Simulation summary

## TaNO (C2/m), -1.6% biaxial strain in the (001) plane
GGA-PBEsol results
static dielectric constant ε0: 32

## Nb4Te5S3 (Cm)
rVV10 results
N(E) within ~0.4 eV of EF: 0.610 states/eV per atom
G_VRH: 21.58 GPa
Hill-averaged Young's modulus: 53.70 GPa
highest phonon frequency at q = 0 for the cell used in the calculation: 309.4 cm⁻¹
NbTe2–NbS2 mixing energy (P-3m1 endmembers as reference): 4.403 meV per atom
νH: 0.244